Computed values

Calculations on CrP4O11 [No. 14] with r2SCAN+U shifted to the HSE06 gap yield an index of refraction for b-polarized light (589 nm) of 1.56, a refractive index at 589 nm at 17° to the c axis of 1.59 and a refractive index at 589 nm in a direction 33° from the a axis of 1.60.